DFT results

| Compound | Space group | System | Theory | Result |
|---|---|---|---|---|
| CuSe₆Br₂ | P1̄ | - | HSE06 hybrid DFT | theoretical least direct gap 1.25 eV |
| RuAl₅ | I4/mcm | - | r2SCAN meta-GGA | volume 16.5 Å³ per atom |
| La₅Sc₂Mg | I4mm | - | r2SCAN meta-GGA | quadrupole coupling size (Mg) 1.17 MHz; highest NQR line (Mg) 0.352 MHz |
| Y₃Cr₈Al₂₈ | C2/m | - | r2SCAN meta-GGA | states at the Fermi level 0.36 per eV per atom |
| EuGeSbO₆ | P312 | Eu-151 Moessbauer spectrometry | r2SCAN meta-GGA | isomer shift against EuF3 (Eu) 1.4 mm/s |
| CaGaBi₂ | P4/mmm | - | r²SCAN+rVV10 | states at the Fermi level per eV per atom of its element (Ca 3d) 0.21; states at the Fermi level per eV per atom of its element (Ga 4s) 0.085; states at the Fermi level per eV per atom of its element (Ga 4p) 0.20; states at the Fermi level per eV per atom of its element (Bi 6s) 0.031; states at the Fermi level per eV per atom of its element (Bi 6p) 0.40 |
| CaAg2Au2 | I4/mmm | - | r2SCAN meta-GGA | absorption of a small sphere in water (400 to 700 nm) 32 μm²/μm³; absorption of a small sphere in water (700 to 1350 nm) 7.3 μm²/μm³ |
| IrPdGe₂ | Pmc2₁ | - | r2SCAN meta-GGA | states at Fermi level with spin-orbit coupling 0.16 per eV per atom |
| C₁₉H₁₈FNO | P2₁ | - | r²SCAN+rVV10 shifted to the HSE06 gap | onset of direct absorption at 1 per μm 4.36 eV; theoretical onset above band gap 0.00 eV; onset of direct absorption at 10 per μm 4.38 eV; direct absorption at 589 nm 0.00 per μm; efficiency of an ideal solar cell 0.5 μm thick by direct absorption 0.0 % |
| Cs3Pb2US6 | C2/m | - | r²SCAN+rVV10 | sizes of spin moments (with spin-orbit coupling, U) 1.10 μB; net spin moment (with spin-orbit coupling) 0.93 μB per formula unit |
| 3R-NbS2 | R3m | - | r²SCAN+rVV10 shifted to the HSE06 gap | theoretical onset above band gap 0.14 eV; onset of direct absorption at 10 per μm 0.73 eV; direct absorption at 589 nm 13 per μm; efficiency of an ideal solar cell 0.5 μm thick by direct absorption 15.0 % |
| CdZnTiO₄ | Cmcm | - | r2SCAN meta-GGA | theoretical least direct gap 3.33 eV |
| Ca₃Sc₂(SeO₃)₆ | R3̄c | - | r2SCAN meta-GGA | hole mass (in the ab plane) 34 m_e; hole mass (along c) 12 m_e |
| LiPuRuRh | F4̄3m | - | r2SCAN meta-GGA | interband ε2 (0.5 eV) 52; interband ε2 (0.75 eV) 43; interband ε2 (1 eV) 37; interband ε2 (1.25 eV) 34; interband ε2 (1.5 eV) 26; interband ε2 (2 eV) 32 |
| Ba₁₂Au₆Zn | Im3̄ | - | r2SCAN meta-GGA | sizes of spin moments (with spin-orbit coupling, Zn) 0.53 μB; net spin moment (with spin-orbit coupling) 2.29 μB per formula unit |
| SrZnGe | P6₃/mmc | - | r2SCAN meta-GGA | interband ε2 (0.5 eV) 11; interband ε2 (0.75 eV) 7.1; interband ε2 (1 eV) 7.9; interband ε2 (1.25 eV) 8.2; interband ε2 (1.5 eV) 13; interband ε2 (2 eV) 23 |